Relaxed structures from a DFT study of these cases:
- P on Si's site with added H near the interface of SiO2 on Si(001) (model 3)
- P on Si's site near the interface of SiO2 on Si(001) (model 3)

They can include metastable forms and reference structures, such as a clean host or a free molecule. Learned potentials proposed many of the starting structures, and made any amorphous part.

A periodic cell (H7O69PSi132, charge +1, net moment 1 μB), relaxed in r2SCAN:
209
Lattice="10.8886 0 0 0 10.8886 0 0.5359 0.1607 30.0152" pbc="T T T"
O 8.322 2.709 0.241
O 2.816 8.192 0.15
Si 4.401 4.109 0.621
Si 1.659 7.101 0.593
Si 3.935 9.317 0.614
Si 1.288 1.287 0.704
Si 9.146 9.104 0.735
Si 7.25 1.565 0.76
Si 9.439 3.776 0.82
Si 7.46 7.383 0.752
Si 2.82 5.411 1.838
Si 5.584 8.211 1.928
Si 2.833 0.038 1.96
Si 5.678 2.773 2.046
Si 8.328 5.524 1.953
Si 0.096 8.21 1.961
Si 8.302 10.849 2.089
Si 0.048 2.617 2.168
Si 4.229 6.763 3.245
Si 4.228 1.388 3.318
Si 1.491 4.086 3.312
Si 1.461 9.572 3.34
Si 6.986 4.173 3.382
Si 9.719 6.792 3.367
Si 6.842 9.568 3.398
Si 9.633 1.27 3.514
Si 2.87 8.159 4.619
Si 2.857 2.738 4.685
Si 8.299 2.757 4.744
Si 0.17 5.436 4.726
Si 5.556 5.468 4.712
Si 8.282 8.169 4.678
Si 5.535 0.047 4.753
Si 0.146 10.847 4.814
Si 1.545 6.812 6.041
Si 1.504 1.377 6.088
Si 6.91 1.42 6.084
Si 4.208 4.095 6.071
Si 9.691 4.084 6.099
Si 6.93 6.825 6.066
Si 4.18 9.527 6.06
Si 9.625 9.492 6.109
Si 8.277 0.046 7.422
Si 5.558 2.75 7.449
Si 8.272 5.433 7.423
Si 2.863 5.456 7.442
Si 0.161 8.137 7.409
Si 5.548 8.163 7.431
Si 2.835 10.884 7.44
Si 0.14 2.714 7.465
Si 9.721 6.725 8.747
Si 4.198 1.372 8.779
Si 9.648 1.362 8.837
Si 1.504 4.083 8.803
Si 6.938 4.085 8.816
Si 4.211 6.816 8.827
Si 1.472 9.52 8.808
Si 6.85 9.611 8.756
H 9.375 9.251 8.974
P 8.553 8.425 9.858
Si 2.886 2.743 10.166
Si 8.287 2.732 10.197
Si 11.027 5.404 10.188
Si 5.607 5.468 10.167
Si 2.839 8.183 10.179
Si 5.524 10.937 10.185
Si 11.044 10.905 10.196
Si 1.539 1.379 11.53
Si 4.256 4.099 11.546
Si 1.504 6.77 11.524
Si 4.175 9.584 11.54
Si 6.872 1.406 11.553
Si 9.67 4.074 11.567
Si 6.945 6.795 11.57
Si 9.663 9.537 11.554
Si 5.59 8.238 12.822
Si 8.182 10.84 12.829
Si 11.063 2.707 12.88
Si 2.909 5.449 12.9
Si 8.331 5.457 12.934
Si 10.952 8.057 12.852
Si 5.562 2.778 12.997
Si 2.847 10.931 12.964
Si 9.6 1.299 14.075
Si 1.421 9.435 14.131
Si 1.564 4.058 14.247
Si 4.291 6.88 14.211
Si 6.88 9.522 14.288
Si 4.203 1.413 14.397
Si 6.962 4.159 14.361
Si 9.656 6.785 14.365
Si 10.883 10.745 15.405
Si 8.38 2.669 15.537
Si 2.816 8.172 15.515
Si 11.099 5.383 15.615
Si 5.771 5.763 15.668
Si 8.262 8.197 15.668
Si 5.572 10.905 15.698
Si 3.049 2.975 15.776
O 1.069 0.892 16.084
Si 10.112 3.632 16.8
Si 7.261 1.153 16.943
Si 4.218 4.633 16.887
Si 1.789 6.566 16.904
Si 3.987 9.629 16.899
Si 9.406 9.763 16.935
Si 0.827 1.994 17.252
O 2.341 2.599 17.261
Si 6.912 7.134 17.278
O 3.013 5.614 17.435
O 8.346 10.914 17.448
H 3.067 10.559 17.61
O 6.748 2.006 18.231
O 5.017 4.019 18.16
H 9.694 4.008 18.162
O 1.076 7.23 18.203
O 9.987 9 18.261
Si 5.367 8.539 18.398
O 11.198 1.179 18.546
Si 6.313 3.412 18.906
O 7.56 4.458 18.91
O 9.566 6.435 18.95
Si 10.62 7.678 18.975
Si 7.992 6.02 19.148
O 5.977 9.826 19.236
O 4.763 7.511 19.531
Si 10.926 1.213 20.142
O 5.852 3.124 20.406
O 9.336 1.155 20.5
O 11.048 8.11 20.469
O 0.68 2.589 20.658
O 7.722 6.321 20.73
Si 5.654 10.397 20.73
O 4.674 0.789 20.766
O 0.712 10.755 20.755
O 3.263 2.955 21.015
Si 4.557 7.659 21.143
Si 4.722 2.336 21.25
O 1.591 4.953 21.399
Si 10.946 9.423 21.416
O 7.048 10.87 21.366
O 3.032 7.255 21.485
O 4.92 9.193 21.538
Si 8.603 0.238 21.634
Si 1.785 3.334 21.565
O 9.365 9.698 21.664
O 5.516 6.67 21.976
Si 7.011 6.102 22.181
Si 2.33 6.059 22.322
O 6.988 4.543 22.638
O 5.216 2.51 22.783
O 0.804 9.153 22.812
O 8.749 0.966 23.059
O 1.516 2.808 23.064
O 3.48 5.235 23.11
O 1.347 6.674 23.438
O 7.711 6.958 23.364
Si 6.211 3.493 23.611
H 1.967 3.214 23.812
Si 0.671 8.039 23.973
O 10.022 7.722 24.259
Si 8.094 1.2 24.51
O 7.216 2.56 24.462
O 5.346 4.361 24.67
Si 3.922 5.112 24.65
Si 8.582 7.205 24.705
O 7.187 10.793 24.916
O 2.752 4.195 25.308
O 4.038 6.567 25.332
O 1.355 8.576 25.315
O 9.32 1.417 25.541
O 8.714 5.799 25.518
O 7.959 8.354 25.672
O 5.44 8.819 25.715
H 2.821 10.578 25.835
Si 6.886 9.545 25.915
O 0.758 2.684 26.155
Si 4.545 7.654 26.421
Si 2.149 9.423 26.439
Si 10.16 2.228 26.648
Si 2.036 3.559 26.608
O 9.359 3.601 26.995
Si 8.968 5.179 26.992
O 3.26 8.399 27.071
O 3.117 2.607 27.34
O 5.289 4.147 27.42
O 6.931 10.169 27.42
O 5.407 6.829 27.53
O 1.635 4.778 27.583
O 1.11 9.959 27.564
O 5.38 1.44 27.732
O 10.181 6.024 27.693
O 7.606 5.351 27.841
O 10.365 1.194 27.89
Si 4.571 2.81 28.007
Si 6.022 5.439 28.095
Si 6.155 0.222 28.479
Si 0.58 5.524 28.546
Si 11.031 10.766 28.573
O 9.918 9.741 29.178
O 1.375 6.726 29.285
H 7.708 7.304 29.335
O 5.096 10.19 29.295
O 7.214 0.915 29.482
O 4.42 3.098 29.6
O 10.921 4.446 29.613
H 2.342 2.388 29.725
O 5.759 5.356 29.705
O 0.954 0.327 29.899

A periodic cell (H7O69PSi132, charge +1, net moment 1 μB), relaxed in r2SCAN:
209
Lattice="10.8886 0 0 0 10.8886 0 0.5359 0.1607 30.0152" pbc="T T T"
O 2.817 8.186 0.146
O 8.327 2.697 0.239
Si 4.409 4.105 0.626
Si 1.663 7.095 0.592
Si 3.939 9.306 0.61
Si 1.296 1.276 0.712
Si 9.149 9.098 0.742
Si 7.255 1.557 0.762
Si 9.444 3.767 0.816
Si 7.462 7.369 0.768
Si 2.826 5.408 1.844
Si 5.58 8.2 1.931
Si 2.849 0.026 1.965
Si 8.333 5.504 1.965
Si 0.103 8.204 1.964
Si 5.686 2.766 2.054
Si 8.306 10.845 2.096
Si 0.054 2.616 2.165
Si 4.242 1.383 3.329
Si 1.495 4.083 3.315
Si 4.223 6.76 3.26
Si 1.476 9.56 3.339
Si 6.989 4.152 3.405
Si 9.729 6.779 3.361
Si 6.837 9.563 3.392
Si 9.635 1.278 3.513
Si 2.862 8.148 4.649
Si 2.864 2.733 4.689
Si 0.173 5.432 4.731
Si 5.561 5.462 4.719
Si 8.272 8.153 4.654
Si 5.551 0.035 4.775
Si 8.301 2.731 4.786
Si 0.164 10.86 4.791
Si 9.666 9.458 6.029
Si 1.509 1.378 6.092
Si 6.937 1.365 6.133
Si 4.228 4.075 6.073
Si 9.691 4.097 6.108
Si 1.536 6.79 6.077
Si 6.932 6.824 6.072
Si 4.185 9.523 6.073
Si 2.88 5.437 7.449
Si 8.281 5.454 7.438
Si 0.135 8.15 7.419
Si 5.555 8.163 7.442
Si 2.842 10.887 7.443
Si 0.151 2.738 7.46
Si 5.58 2.726 7.464
Si 8.416 10.784 7.576
H 9.401 9.795 8.396
Si 4.195 1.374 8.789
Si 1.5 4.099 8.814
Si 6.931 4.104 8.816
Si 4.201 6.824 8.829
Si 9.648 6.812 8.8
Si 1.458 9.539 8.793
Si 6.869 9.533 8.845
Si 9.666 1.438 8.864
P 8.265 8.155 10.144
Si 2.863 2.734 10.177
Si 8.274 2.769 10.212
Si 11.01 5.445 10.175
Si 5.585 5.47 10.169
Si 2.822 8.199 10.174
Si 5.523 10.938 10.19
Si 11.006 10.9 10.172
Si 1.515 1.352 11.54
Si 4.241 4.097 11.549
Si 1.498 6.781 11.524
Si 6.961 6.821 11.543
Si 9.602 9.5 11.487
Si 4.165 9.591 11.541
Si 6.868 1.414 11.555
Si 9.675 4.1 11.566
Si 10.94 8.081 12.83
Si 5.578 8.242 12.822
Si 8.186 10.841 12.812
Si 11.058 2.713 12.876
Si 2.9 5.455 12.901
Si 8.332 5.469 12.938
Si 5.554 2.782 12.999
Si 2.845 10.934 12.974
Si 9.594 1.305 14.064
Si 1.41 9.443 14.127
Si 1.557 4.063 14.245
Si 4.285 6.887 14.206
Si 6.877 9.533 14.278
Si 4.197 1.421 14.401
Si 6.957 4.173 14.351
Si 9.656 6.807 14.358
Si 10.876 10.755 15.4
Si 8.37 2.675 15.525
Si 2.806 8.176 15.508
Si 11.093 5.394 15.609
Si 5.762 5.768 15.67
Si 8.255 8.209 15.664
Si 5.568 10.91 15.695
Si 3.042 2.984 15.779
O 1.061 0.902 16.082
Si 10.1 3.641 16.789
Si 7.254 1.163 16.937
Si 4.212 4.64 16.89
Si 1.783 6.574 16.899
Si 3.982 9.632 16.892
Si 9.399 9.774 16.932
Si 0.816 2.004 17.249
O 2.329 2.609 17.263
Si 6.907 7.142 17.272
O 3.006 5.624 17.435
O 8.341 10.927 17.446
H 3.062 10.565 17.601
H 9.676 4.015 18.149
O 6.739 2.015 18.225
O 5.005 4.025 18.167
O 1.068 7.241 18.196
O 9.978 9.009 18.258
Si 5.36 8.543 18.393
O 11.185 1.189 18.543
Si 6.304 3.418 18.905
O 7.55 4.466 18.908
O 9.559 6.442 18.942
Si 10.613 7.686 18.968
Si 7.985 6.028 19.144
O 5.969 9.83 19.233
O 4.758 7.515 19.527
Si 10.921 1.218 20.14
O 5.849 3.125 20.407
O 9.332 1.161 20.503
O 11.042 8.114 20.463
O 0.679 2.591 20.658
O 7.724 6.325 20.73
Si 5.651 10.398 20.729
O 0.707 10.758 20.749
O 4.67 0.789 20.77
O 3.262 2.957 21.024
Si 4.556 7.659 21.14
Si 4.721 2.337 21.252
O 1.589 4.955 21.401
Si 10.943 9.426 21.411
O 7.046 10.872 21.363
O 3.032 7.255 21.485
O 4.922 9.191 21.538
Si 8.6 0.24 21.634
Si 1.782 3.336 21.568
O 9.363 9.701 21.664
O 5.514 6.666 21.97
Si 7.01 6.102 22.178
Si 2.33 6.06 22.323
O 6.991 4.543 22.637
O 5.219 2.509 22.785
O 0.804 9.154 22.805
O 8.746 0.965 23.061
O 1.509 2.811 23.067
O 3.479 5.235 23.113
O 1.349 6.677 23.44
O 7.704 6.958 23.365
Si 6.214 3.493 23.611
H 1.964 3.215 23.814
Si 0.669 8.042 23.969
O 10.02 7.725 24.251
Si 8.094 1.199 24.512
O 7.219 2.561 24.466
O 5.349 4.362 24.67
Si 3.924 5.11 24.651
Si 8.582 7.204 24.702
O 7.185 10.792 24.919
O 2.756 4.187 25.309
O 4.039 6.563 25.336
O 1.35 8.583 25.313
O 9.32 1.413 25.545
O 8.718 5.798 25.514
O 7.96 8.352 25.671
O 5.44 8.816 25.722
H 2.82 10.579 25.843
Si 6.887 9.542 25.916
O 0.761 2.677 26.162
Si 4.543 7.651 26.425
Si 2.146 9.422 26.44
Si 2.04 3.554 26.61
Si 10.161 2.224 26.652
O 9.361 3.6 26.995
Si 8.97 5.178 26.988
O 3.255 8.395 27.07
O 3.12 2.605 27.347
O 5.294 4.143 27.425
O 6.938 10.167 27.421
O 5.402 6.825 27.538
O 1.639 4.776 27.582
O 1.107 9.955 27.568
O 5.384 1.436 27.736
O 10.185 6.023 27.688
O 7.609 5.354 27.838
O 10.364 1.191 27.896
Si 4.575 2.806 28.012
Si 6.025 5.437 28.098
Si 6.159 0.216 28.48
Si 0.582 5.521 28.542
Si 11.031 10.762 28.579
O 9.919 9.738 29.186
O 1.376 6.72 29.286
O 5.1 10.178 29.291
H 7.716 7.288 29.35
O 7.214 0.907 29.489
O 4.428 3.094 29.606
O 10.918 4.443 29.607
H 2.358 2.375 29.734
O 5.769 5.351 29.709
O 0.959 0.321 29.903

A periodic cell (H7O69PSi132, charge +1, net moment 1 μB), relaxed in r2SCAN:
209
Lattice="10.8886 0 0 0 10.8886 0 0.5359 0.1607 30.0152" pbc="T T T"
O 8.321 2.711 0.244
O 2.818 8.193 0.153
Si 4.405 4.11 0.625
Si 1.661 7.102 0.596
Si 3.937 9.316 0.619
Si 1.287 1.285 0.709
Si 9.146 9.105 0.744
Si 7.252 1.566 0.765
Si 9.438 3.779 0.825
Si 7.457 7.381 0.767
Si 2.822 5.413 1.842
Si 5.581 8.212 1.941
Si 2.835 0.036 1.963
Si 8.328 5.522 1.968
Si 0.1 8.212 1.966
Si 5.68 2.775 2.052
Si 8.306 10.853 2.096
Si 0.046 2.619 2.169
Si 4.229 1.39 3.32
Si 1.491 4.087 3.311
Si 4.222 6.765 3.26
Si 1.467 9.571 3.347
Si 6.988 4.164 3.4
Si 9.72 6.797 3.372
Si 6.847 9.57 3.404
Si 9.633 1.278 3.522
Si 2.858 8.153 4.645
Si 2.859 2.743 4.685
Si 0.166 5.434 4.723
Si 5.559 5.471 4.717
Si 8.289 8.178 4.688
Si 5.534 0.046 4.754
Si 8.293 2.744 4.774
Si 0.154 10.855 4.81
Si 1.507 1.384 6.088
Si 6.907 1.385 6.113
Si 4.212 4.096 6.071
Si 9.687 4.097 6.104
Si 1.518 6.8 6.062
Si 6.934 6.83 6.071
Si 4.193 9.523 6.066
Si 9.644 9.506 6.11
Si 5.564 2.752 7.449
Si 2.866 5.457 7.442
Si 8.286 5.46 7.437
Si 0.147 8.158 7.437
Si 5.574 8.176 7.446
Si 2.859 10.902 7.431
Si 0.148 2.737 7.459
Si 8.307 10.912 7.459
Si 4.215 1.373 8.783
Si 9.623 1.428 8.822
Si 1.505 4.096 8.805
Si 6.937 4.101 8.809
Si 4.219 6.819 8.82
Si 9.666 6.803 8.806
Si 1.539 9.497 8.783
Si 6.93 9.552 8.819
H 10.185 9.87 8.957
P 8.282 8.15 10.142
Si 10.922 10.806 10.095
Si 2.867 2.724 10.163
Si 8.272 2.763 10.204
Si 11.02 5.432 10.176
Si 5.588 5.456 10.16
Si 2.864 8.175 10.192
Si 5.553 10.929 10.175
Si 1.506 1.339 11.505
Si 4.241 4.087 11.543
Si 1.504 6.772 11.526
Si 6.957 6.817 11.53
Si 9.588 9.47 11.53
Si 4.189 9.591 11.536
Si 6.872 1.41 11.553
Si 9.674 4.091 11.558
Si 10.946 8.061 12.845
Si 5.584 8.235 12.823
Si 8.177 10.835 12.825
Si 11.049 2.692 12.856
Si 2.902 5.442 12.898
Si 8.332 5.464 12.927
Si 2.838 10.926 12.948
Si 5.553 2.775 12.995
Si 9.596 1.294 14.065
Si 1.417 9.436 14.123
Si 1.558 4.042 14.231
Si 4.288 6.876 14.202
Si 6.958 4.166 14.344
Si 6.875 9.521 14.287
Si 4.191 1.411 14.389
Si 9.655 6.788 14.361
Si 10.88 10.745 15.398
Si 8.371 2.669 15.52
Si 2.81 8.167 15.504
Si 11.095 5.372 15.601
Si 5.764 5.759 15.666
Si 8.258 8.196 15.667
Si 5.56 10.902 15.694
Si 3.04 2.972 15.771
O 1.064 0.892 16.082
Si 10.1 3.628 16.79
Si 7.252 1.155 16.931
Si 4.212 4.63 16.881
Si 1.783 6.562 16.89
Si 3.978 9.623 16.894
Si 9.4 9.764 16.929
Si 0.818 1.994 17.249
O 2.33 2.602 17.257
Si 6.905 7.133 17.273
O 3.008 5.614 17.426
O 8.34 10.918 17.435
H 3.053 10.551 17.602
H 9.676 4.01 18.148
O 6.742 2.007 18.221
O 5.005 4.014 18.157
O 1.062 7.227 18.185
O 9.979 9.003 18.257
Si 5.359 8.536 18.394
O 11.19 1.181 18.544
Si 6.303 3.41 18.901
O 7.548 4.46 18.906
O 9.557 6.436 18.942
Si 10.613 7.678 18.965
Si 7.983 6.021 19.145
O 5.969 9.823 19.232
O 4.756 7.508 19.528
Si 10.921 1.211 20.141
O 5.846 3.119 20.402
O 9.332 1.151 20.5
O 11.046 8.107 20.458
O 0.675 2.584 20.662
O 7.721 6.32 20.729
Si 5.65 10.392 20.728
O 0.708 10.751 20.749
O 4.67 0.784 20.766
O 3.259 2.949 21.021
Si 4.553 7.654 21.14
Si 4.719 2.331 21.25
O 1.587 4.948 21.402
Si 10.944 9.417 21.408
O 7.045 10.863 21.363
O 3.028 7.249 21.484
O 4.917 9.188 21.536
Si 8.6 0.23 21.632
Si 1.78 3.329 21.569
O 9.363 9.691 21.658
O 5.512 6.664 21.971
Si 7.007 6.099 22.18
Si 2.328 6.055 22.324
O 6.986 4.54 22.635
O 5.217 2.505 22.781
O 0.803 9.146 22.803
O 8.747 0.956 23.059
O 1.511 2.805 23.069
O 3.478 5.231 23.112
O 1.345 6.671 23.441
O 7.704 6.955 23.365
Si 6.211 3.489 23.609
H 1.962 3.212 23.816
Si 0.667 8.037 23.969
O 10.017 7.723 24.252
Si 8.095 1.198 24.51
O 7.219 2.557 24.459
O 5.345 4.355 24.669
Si 3.923 5.109 24.652
Si 8.579 7.203 24.704
O 7.188 10.792 24.921
O 2.751 4.196 25.313
O 4.044 6.565 25.33
O 1.348 8.58 25.311
O 9.323 1.418 25.538
O 8.716 5.798 25.517
O 7.957 8.351 25.672
O 5.439 8.821 25.723
H 2.817 10.577 25.841
Si 6.886 9.544 25.92
O 0.76 2.683 26.163
Si 4.544 7.653 26.423
Si 2.143 9.42 26.439
Si 10.159 2.227 26.65
Si 2.039 3.558 26.615
O 9.358 3.6 26.996
Si 8.97 5.179 26.991
O 3.253 8.393 27.068
O 3.122 2.607 27.343
O 5.296 4.144 27.424
O 6.937 10.168 27.424
O 5.404 6.827 27.534
O 1.64 4.776 27.593
O 1.103 9.954 27.565
O 5.384 1.438 27.738
O 10.186 6.023 27.688
O 7.61 5.357 27.842
O 10.36 1.191 27.89
Si 4.575 2.809 28.012
Si 6.025 5.439 28.098
Si 6.16 0.22 28.485
Si 0.582 5.526 28.549
Si 11.028 10.764 28.576
O 9.917 9.741 29.186
O 1.375 6.728 29.288
O 5.102 10.185 29.299
H 7.707 7.302 29.35
O 7.217 0.913 29.489
O 4.424 3.099 29.605
O 10.916 4.452 29.617
H 2.346 2.389 29.734
O 5.764 5.356 29.708
O 0.957 0.327 29.897

A periodic cell (H7O69PSi132, charge +2), relaxed in r2SCAN:
209
Lattice="10.8886 0 0 0 10.8886 0 0.5359 0.1607 30.0152" pbc="T T T"
O 2.803 8.182 0.144
O 8.314 2.696 0.233
Si 4.386 4.096 0.606
Si 1.646 7.091 0.575
Si 3.923 9.306 0.599
Si 1.273 1.271 0.694
Si 7.241 1.552 0.743
Si 7.436 7.361 0.746
Si 9.125 9.084 0.717
Si 9.43 3.765 0.806
Si 2.803 5.399 1.821
Si 2.824 0.025 1.947
Si 8.311 5.504 1.946
Si 0.078 8.196 1.942
Si 5.562 8.196 1.922
Si 5.665 2.758 2.028
Si 8.289 10.832 2.071
Si 0.038 2.611 2.157
Si 4.199 6.748 3.237
Si 4.22 1.377 3.305
Si 1.48 4.08 3.301
Si 9.705 6.778 3.348
Si 1.444 9.559 3.317
Si 6.972 4.142 3.376
Si 6.828 9.555 3.381
Si 9.623 1.252 3.491
Si 2.827 8.14 4.612
Si 5.523 0.028 4.741
Si 2.847 2.728 4.669
Si 8.281 2.711 4.737
Si 0.15 5.425 4.713
Si 5.537 5.447 4.686
Si 8.268 8.156 4.656
Si 0.143 10.842 4.791
Si 6.911 6.806 6.031
Si 4.148 9.514 6.028
Si 1.497 1.37 6.073
Si 6.904 1.368 6.102
Si 4.197 4.082 6.056
Si 9.678 4.051 6.066
Si 1.495 6.805 6.057
Si 9.621 9.487 6.071
Si 0.135 2.709 7.449
Si 5.549 2.731 7.434
Si 2.844 5.446 7.424
Si 8.252 5.397 7.37
Si 5.514 8.142 7.378
Si 10.996 8.164 7.425
Si 2.829 10.878 7.424
Si 8.306 10.878 7.44
Si 9.654 6.714 8.717
Si 6.843 9.539 8.728
Si 4.202 1.355 8.77
Si 9.642 1.368 8.827
Si 1.49 4.086 8.794
Si 6.931 4.069 8.793
Si 4.193 6.809 8.802
Si 1.476 9.514 8.798
P 8.075 7.941 9.912
Si 2.891 2.747 10.149
Si 5.572 5.436 10.134
Si 0.196 0.059 10.156
Si 8.29 2.74 10.188
Si 11.011 5.427 10.173
Si 2.845 8.186 10.17
Si 5.548 10.918 10.169
H 8.983 8.848 10.642
Si 6.878 1.414 11.535
Si 1.511 6.778 11.509
Si 6.917 6.775 11.547
Si 4.181 9.591 11.528
Si 1.564 1.405 11.551
Si 4.247 4.093 11.552
Si 9.678 4.081 11.554
Si 9.912 9.791 11.813
Si 5.587 8.253 12.82
Si 11.074 2.732 12.885
Si 2.909 5.459 12.901
Si 8.352 5.463 12.928
Si 11.013 8.056 12.901
Si 8.175 10.899 12.878
Si 5.571 2.781 12.997
Si 2.874 10.943 12.968
Si 9.626 1.343 14.113
Si 4.305 6.887 14.209
Si 1.47 9.462 14.171
Si 1.576 4.072 14.259
Si 6.895 9.518 14.298
Si 4.219 1.426 14.406
Si 6.973 4.178 14.355
Si 9.658 6.801 14.378
Si 10.903 10.762 15.426
Si 2.852 8.177 15.54
Si 8.389 2.707 15.565
Si 11.112 5.398 15.624
Si 5.778 5.772 15.673
Si 8.272 8.205 15.688
Si 5.589 10.914 15.7
Si 3.06 2.985 15.791
O 1.086 0.919 16.09
Si 10.131 3.655 16.826
Si 4.231 4.643 16.898
Si 1.8 6.581 16.918
Si 4.014 9.646 16.914
Si 7.271 1.167 16.951
Si 9.421 9.774 16.952
Si 0.841 2.006 17.275
O 2.354 2.613 17.275
Si 6.922 7.134 17.29
O 3.022 5.623 17.437
O 8.361 10.931 17.444
H 3.081 10.58 17.602
O 6.746 2.011 18.233
O 5.032 4.031 18.164
H 9.717 4.036 18.186
O 1.081 7.244 18.208
O 9.994 9.007 18.27
Si 5.382 8.546 18.415
O 11.197 1.173 18.547
Si 6.32 3.417 18.92
O 7.572 4.457 18.909
O 9.573 6.443 18.951
Si 10.627 7.686 18.992
Si 8.004 6.017 19.164
O 5.993 9.832 19.242
O 4.763 7.516 19.529
Si 10.929 1.215 20.151
O 5.855 3.127 20.413
O 9.339 1.158 20.502
O 11.054 8.117 20.481
O 0.686 2.598 20.639
O 7.73 6.315 20.739
Si 5.66 10.402 20.741
O 4.678 0.791 20.762
O 0.718 10.759 20.762
O 3.265 2.959 21.01
Si 4.556 7.659 21.147
Si 4.721 2.336 21.256
O 1.592 4.959 21.39
Si 10.952 9.43 21.433
O 7.053 10.877 21.373
O 3.031 7.257 21.481
O 4.926 9.192 21.537
Si 8.608 0.243 21.643
Si 1.786 3.341 21.559
O 9.37 9.704 21.669
O 5.515 6.661 21.965
Si 7.007 6.095 22.19
Si 2.33 6.061 22.321
O 6.985 4.536 22.642
O 5.213 2.505 22.787
O 0.807 9.157 22.826
O 8.753 0.974 23.064
O 1.508 2.807 23.053
O 3.48 5.232 23.104
O 1.35 6.675 23.438
O 7.697 6.957 23.369
Si 6.207 3.487 23.618
H 1.954 3.208 23.807
Si 0.666 8.033 23.98
O 10.016 7.709 24.246
Si 8.087 1.194 24.514
O 7.21 2.554 24.471
Si 3.913 5.106 24.647
O 5.339 4.358 24.672
Si 8.578 7.197 24.706
O 7.18 10.782 24.904
O 2.741 4.184 25.297
O 4.023 6.559 25.331
O 1.336 8.564 25.333
O 8.705 5.788 25.514
O 9.306 1.399 25.554
O 7.961 8.348 25.674
O 5.438 8.804 25.703
H 2.803 10.574 25.83
Si 6.881 9.534 25.904
O 0.746 2.671 26.147
Si 4.538 7.647 26.415
Si 2.142 9.418 26.442
Si 10.151 2.218 26.65
Si 2.025 3.548 26.596
O 9.352 3.591 26.998
Si 8.956 5.167 26.987
O 3.26 8.399 27.07
O 3.103 2.596 27.331
O 5.276 4.136 27.417
O 6.923 10.16 27.409
O 5.398 6.82 27.527
O 1.624 4.766 27.573
O 1.114 9.954 27.58
O 5.369 1.43 27.726
O 10.167 6.016 27.69
O 7.596 5.339 27.839
O 10.363 1.19 27.898
Si 4.556 2.799 27.997
Si 6.011 5.429 28.087
Si 6.146 0.211 28.465
Si 0.57 5.515 28.531
Si 11.018 10.754 28.574
O 9.9 9.724 29.166
O 1.365 6.718 29.27
H 7.681 7.28 29.332
O 5.091 10.178 29.288
O 7.205 0.901 29.471
O 4.401 3.084 29.594
O 10.918 4.442 29.612
H 2.325 2.356 29.699
O 5.746 5.345 29.7
O 0.919 0.305 29.922
